Within PBEsol + Boltzmann transport, CsCl-type IrAl with a smooth, uncontaminated (110) surface (primitive surface cell) (remark: the same calculation in r2SCAN missed its lab check on pure metals) is found to have a 1 - p (0 for a specular surface) of 0.238, a surface-scattering contribution to the resistivity–thickness product per surface, thick-film limit, averaged over current directions of 9.72 μΩ cm nm, a Δρ·d per surface, thick-film limit, I ∥ [001] of 1.70 μΩ cm nm, a Δρ·d per surface, thick-film limit, I ∥ [1-10] of 18.03 μΩ cm nm, a non-specularity 1 − p of electron scattering, unrelaxed geometry (0 if specular) of 0.256 and a surface-scattering contribution to the resistivity–thickness product per surface, thick-film limit, for fully diffuse scattering (p = 0) of 40.83 μΩ cm nm.
Within r²SCAN, polar orthorhombic HfO2 doped with 6.25% Al (cation-site basis) with both compensating (1.56%) and uncompensated (1.56%) vacancies on the O sites (stress-free, one quasi-random Hf30Al2O62 cell, uniform polarization reversal with the polar and spacer layers swapping roles) (remark: not checked against measurements) is found to have a polarisation switching barrier of 70.1 meV per formula unit, an E_reversed − E_initial (dopants fixed in place) of 43.4 meV per formula unit and a switched charge density along c divided by two (P_s) of 43.1 μC/cm².
Within HSE06, interstitial Zn in 4H-SiC [P63mc] (in the lowest form on its migration path) (remark: a rival form or path lies close; not checked against measurements) is found to have a minimum principal component of the elastic dipole tensor for q = 0 (positive = expansive) of 17.9 eV, a second-largest principal component of the elastic dipole tensor for charge state 0 (positive if the defect expands the lattice) of 19.3 eV and a maximum eigenvalue of the elastic dipole tensor P_ij for q = 0 (positive = expansive) of 29.4 eV.
The reaction Al-O + H2 → Al-H + H-O of one molecule with one Al-O bond in Al2O3 (amorphous) (lowest found in a search over such bonds) was studied in rev-vdW-DF2 on r2SCAN+rVV10 geometries (remark: the same calculation in r2SCAN+rVV10 missed its lab check on reaction energies; a learned potential made the glass; the search is unsure in glasses with a metal; includes a lasting rearrangement of the glass), where its energy change on reaction, starting from the free gas and the gas-free glass (negative when favoured) equals 0.49 eV.
Within PBEsol + non-self-consistent spin-orbit coupling on rescaled r2SCAN geometries, a free-standing (101) nanofilm (thickness 1.78 nm) of MoSi2 [I4/mmm] (18 atomic layers, both faces Si-terminated and cut 0.99 Å above the next Mo layer) is found to have an electronic density of states at the Fermi energy, N(E_F) of 0.309 states/(eV atom).
Within rev-vdW-DF2, Co(acac)3 adsorbed on Al/Co-terminated CoAl(110) (acac: acetylacetonate) (remark: this method missed its lab check) is found to have an adsorption energy (negative values indicate binding) of -2.26 eV and an E_form using solid Co and CH4, H2O and H2 gases as references of 13.71 eV.
The reaction Ru(tmm)(CO)3 → Ru(tmm)(CO)2* + CO (Ru(tmm)(CO)3 = tricarbonyl(trimethylenemethane)ruthenium) at a full inhibitor layer of 3-hexyne (bound by hexyne + H* → C6H11*; 2.7 per nm²), less one molecule per cell, on amorphous MoO3 slab with a surface OH density of 4.1 per nm², modeling the native oxide on molybdenum (1.46 nm² cell, gas at 10 Pa) was studied in transition-state theory on HSE06-D3(BJ)//r2SCAN+rVV10 (remark: not checked against measurements; an unconfirmed saddle; one patch of a glass that a learned potential made; with estimated vibrations), where its Arrhenius activation energy for reaction from the adsorbed state (250 °C) equals 2.02 eV, its base-10 logarithm of the unimolecular rate constant from the adsorbed state in s⁻¹ at 250 °C equals -6.0, its log10 of the back-reaction rate constant in s⁻¹ at 250 °C equals 11.5 and its log10 of the reaction probability per surface collision at 250 °C equals -16.8.
Within rev-vdW-DF2, the band of the antisymmetric Mo-Cl stretch of Cl bonded to Mo (the higher in wavenumber of 2 such; one mode per cell) at the reacting site after the step Si-H* + MoCl5 → Si-MoCl4* + HCl on H-terminated Si(100)-(2×1) (one H per dimer atom) (1.2 nm² cell) (remark: not checked against measurements; the product may have lower forms) is found to have an I_IR per cell (E ⊥ surface) of 7.3 km/mol.
A Ga atom (neighbours O at 1.78, 1.79 and 1.90 Å; nearest metal In at 2.93 Å; 1.79 Å from the defect) at an O vacancy (charge +1; the missing O was bonded to 1 In and 2 Ga; nearest metals In at 1.5 Å, Ga at 1.8 Å, Ga at 3.5 Å, Ga at 3.5 Å and In at 3.5 Å) in In-Ga-O in the amorphous phase (In:Ga at. ratio 1:1) was studied in r²SCAN (remark: not checked against measurements; a learned potential made the glass; this method's Ga and In couplings were 30 to 70% too small in two measured radicals; the isotropic part lacks core polarization; this form is never the stable one in HSE06), where its Ga-69 isotropic HFCC equals 523 MHz, its principal hyperfine parameter A_ii(⁶⁹Ga), smallest by absolute value equals 476 MHz, its gallium-69 principal hyperfine parameter A of intermediate magnitude equals 477 MHz and its gallium-69 principal hyperfine parameter A of largest magnitude equals 616 MHz.
Within r²SCAN, a Zn atom (bonded to 4 O; 3.21 Å from the defect) at an O vacancy holding one H (charge +1; as H on metal; the missing O was bonded to 3 In and 1 Zn; nearest metals In at 1.9 Å, Zn at 2.0 Å, In at 2.5 Å, In at 3.1 Å and Zn at 3.5 Å) in a-InGaZnO (In:Ga:Zn = 4:2:3) (remark: such values missed their lab check; a learned potential made the glass) is found to have a QCC C_Q for Zn-67 of 14.4 MHz and an asymmetry η_Q of the quadrupole coupling tensor of 0.55.
Within optB88-vdW//rev-vdW-DF2, the reaction MoCp2Cl2* + Al* → MoCp2Cl* + AlCl* on Mo(110) (remark: this method puts whole depositions too far uphill) is found to have an energy change of the surface reaction, each species adsorbed on its own of -2.79 eV.
polar α-In2Se3-type monolayer Ga2Se3 covered with a monolayer of WSe2 (2×2 on √3×√3 cells, rotated by 30°, the polar layer strained to fit, as the polar layer's dipole switches from away from WSe2 to toward it) was studied in rev-vdW-DF2 with spin-orbit coupling (remark: not checked against measurements; rough, as the gap is nearly or fully closed), where its change in the WSe2 valence band edge measured from the polar layer's valence band edge equals -0.932 eV and its change in the site-averaged electrostatic potential difference (WSe2 minus polar layer) equals 0.932 V.
Within harmonic transition-state theory on RPBE//rev-vdW-DF2, the surface reaction NH3* + O* ⟶ NH2* + OH* on the Co(0001) slab (remark: a lower minimum lies just before the saddle) is found to have a log₁₀(k_1/s⁻¹), forward step, per site with θ = 1 for each adsorbed reactant, T = 200 °C of 3.4, a log₁₀(k_1/s⁻¹), forward step, per site with θ = 1 for each adsorbed reactant, T = 300 °C of 5.1 and a log₁₀(k_1/s⁻¹), forward step, per site with θ = 1 for each adsorbed reactant, T = 400 °C of 6.2.
Within r2SCAN+rVV10, one Bi atom on free-standing monolayer 1H-MoSe2 with one Se vacancy in the upper face (where it lands from below) is found to have a Bader charge of Bi of 0.11 e, a site-projected moment of Bi (Hirshfeld scheme) of 2.57 μ_B, a total magnetic moment of 3 μ_B and a nearest-neighbor Bi–Se distance of 3.58 Å.
the gas-phase dissociative electron attachment e⁻ + PhNO2 → Ph⁻ + NO2 (parent molecule: nitrobenzene) was studied in CCSD(T)//ωB97X-D3(BJ) (remark: not checked against measurements), where its thermodynamic threshold energy at 0 K equals 2.03 eV.
Within transition-state theory on r2SCAN+rVV10, the reaction Si-N + NH3 → Si-NH2 + H-N of one molecule with one Si-N bond in hydrogenated amorphous silicon carbon nitride (SiCN:H) with 21 at.% H (model composition Si46N32C26H28) (at one 1.73 Å bond picked as typical, with the attacked Si bonded to 1 H, 2 N and 1 C, and the leaving N to 3 Si at angles of 123° and 126° to the bond) (remark: not checked against measurements; the glass is a bond-switching model; other bonds change too; this glass's gap and easiest reactions may be those of defects; may be several orders of magnitude too high; the attacked bond doesn't fully break; no tunnelling or back reaction) is found to have a log10(r/s⁻¹) for the per-bond rate r at 25 °C and an equilibrium gas pressure of 1 bar of -42.6.
Within HSE06 on r2SCAN+rVV10 geometries, layered hexagonal (held flat) AlN with Gd on 41.7% of the cation sites (stress-free, one quasi-random Al28Gd20N48 cell) (remark: this method missed its lab check; 4f levels left out) is found to have a theoretical energy gap (counting any defect levels) of 2.0 eV.
Within r2SCAN on r2SCAN+rVV10 geometries, a C atom (bonded to 3 H and C) of intact adsorbed HexSH on clean TiN(100) slab (coverage 0.86 per nm²) (remark: the hole is probably overscreened in this small cell) is found to have a Bader atomic charge q(C) in the core-hole final state, hole charge counted of -1.17 e and an adsorbate Bader electron gain in the core-hole state (overstates charge transfer) of 0.56.
SiH2OCH(CH3)2 on the Si-terminated C49-TiSi2(021) surface (a < c < b) was studied in rev-vdW-DF2, where its net atoms-in-molecules (AIM) charge of the adsorbate equals -0.07 e, its adsorbate-induced work function change, one adsorbate per 1.36 nm² equals -0.32 eV and its highest adsorbate normal-mode frequency (harmonic approximation) equals 3021 cm⁻¹.
a free pair of neutral palladium and osmium atoms (lowest electronic state found, relative to the separate atoms) was studied in scalar-relativistic LDA (remark: not checked against measurements), where its potential energy of interaction with the atoms 0.4 Å apart equals 7826.3 eV, its potential energy of interaction with the atoms 0.45 Å apart equals 5411.0 eV, its potential energy of interaction with the atoms 0.5 Å apart equals 3834.0 eV, its potential energy of interaction with the atoms 0.6 Å apart equals 2075.9 eV, its potential energy of interaction with the atoms 0.7 Å apart equals 1186.4 eV and its potential energy of interaction with the atoms 0.8 Å apart equals 687.9 eV.
An interstitial H atom paired with B substituting for Si (H_i–B_Si) in sinoite (Si2N2O) (charge 0, C1 symmetry, local vibrational mode: the highest of 2, mainly a stretch of O-H) was studied in r²SCAN, where its 1D anharmonic fundamental frequency along this mode equals 3640 cm⁻¹, its ν_anh(0→2) equals 7121 cm⁻¹, its anharmonic fundamental ν_01 after H → D isotopic substitution equals 2682 cm⁻¹, its anharmonic isotopic frequency ratio ν_H/ν_D equals 1.357 and its relative frequency shift due to anharmonicity Δν_anh/ν_harm equals -4.1 %.
one K atom on a free-standing graphene membrane with a H-terminated nanopore made by removing one six-membered ring, with 6 rim atoms bearing one H each was studied in RPBE on r2SCAN+rVV10 geometries (remark: not checked against measurements), where its activation energy for penetration of the sheet from the site where it lands equals 1.74 eV.
The reaction O-[C4H12NSi]* + MoO2Cl2 → O-MoOCl2(O[C4H12NSi])* at a full inhibitor layer of bis(dimethylamino)dimethylsilane (bound by SiMe2(NMe2)2 + H* → SiC4H12N* + C2H7N; 2.3 per nm²), less one molecule per cell, on hydroxylated monoclinic ZrO2(-111), with 4.5 bridging OH per nm² (1.33 nm² cell, gas at 10 Pa) was studied in transition-state theory on HSE06-D3(BJ)//r2SCAN+rVV10 (remark: not checked against measurements; with estimated vibrations), where its base-10 logarithm of the unimolecular rate constant from the adsorbed state in s⁻¹ at 400 °C equals -14.0.
Within optB88-vdW//r2SCAN+rVV10, the reaction HfCp(NMe2)3 → Hf(C5H5)(NMe2)2* + NMe2* (HfCp(NMe2)3 = (cyclopentadienyl)tris(dimethylamido)hafnium) on clean W(110) (1.13 nm² cell) (remark: r2SCAN+rVV10 missed its lab check on barriers; crowded by its periodic images) is found to have a transition-state energy relative to the separated reactants of -2.23 eV.
Within rev-vdW-DF2 on r2SCAN+rVV10 geometries, one Mn atom on free-standing monolayer 1H-MoSe2 with one Se vacancy in the upper face (remark: the same calculation in r2SCAN+rVV10 missed its lab check) is found to have a binding energy at the global-minimum site with respect to the free atom, positive if bound of 3.40 eV, a saddle-point energy for permeation relative to the free atom of -0.94 eV, an energy of the lowest-energy site referenced to the adatom on the pristine sheet of -2.79 eV and an energy change from an adatom on the pristine sheet to the transition state for crossing the sheet of -0.32 eV.
the reaction CCCHCHCHO* → CCCHCCHO* + H* on Cu(111) was studied in harmonic transition-state theory on optB88-vdW//rev-vdW-DF2 (remark: the same calculation in rev-vdW-DF2 missed its lab check on barriers), where its log10(k_f/s⁻¹) at 200 °C equals 1.5, its log10(k_f/s⁻¹) at 300 °C equals 3.4, its log10(k_f/s⁻¹) at 400 °C equals 4.8 and its log10 of the site-normalized backward rate constant in s⁻¹ at unit coverages, 300 °C equals 6.9.
An O atom (bonded to 3 Ga; 3.79 Å from the defect) (the higher in coupling of 2 such) at interstitial H (charge -1; as H on metal; nearest metals Ga at 1.6 Å, Ga at 2.0 Å, Ga at 2.7 Å, Ga at 2.8 Å and Ga at 3.2 Å) in a-Ga2O3 was studied in HSE06 on r2SCAN geometries (remark: such values missed their lab check; a learned potential made the glass; usually not the lowest form at this charge), where its ¹⁷O quadrupolar coupling constant C_Q equals 5.89 MHz.
Within r²SCAN, Rh substituting for Ga (Rh_Ga) in InGaZnO4 [P2/m] (with its cations ordered, in its lowest form at each charge) (remark: not checked against measurements) is found to have a relaxation volume of the defect with charge 0 of 4.9 Å^3.
Within ωB97M-V//ωB97X-D3(BJ), gas-phase elimination of atomic chlorine from ZrCl3(O2CH)⁺ yielding ZrCl2(O2CH)⁺ (remark: not checked against measurements) is found to have a fragmentation energy at 0 K of 1.16 eV.
Ni diffusion along the Σ9 (221)[1-10] symmetric tilt grain boundary in fcc Ag was studied in PBEsol (remark: the same calculation in r2SCAN missed its lab check; may depend on the cell's width), where its segregation energy relative to the most stable site in bulk Ag (negative = favourable) equals -0.05 eV.
Within RPBE-D3//r2SCAN+rVV10, MoF6 adsorbed on diamond(100)-(2×1), with one H on each dimer atom (coverage 0.99 per nm², intact) (remark: not checked against measurements; the gap nearly closes, so it's sensitive to the cell and method) is found to have an E_ads (negative for stable adsorption) of -0.56 eV.
Within r²SCAN, the Σ83 (735)[11-2] symmetric tilt grain boundary in fcc Au is found to have a minimum Au-Au distance of 2.71 Å.